Computed values

| compound | space group | case | theory | minimum Mn–C interatomic distance in charge state 0 [Å] |
|---|---|---|---|---|
| 3C-SiC | F-43m | interstitial Mn | HSE | 1.91 |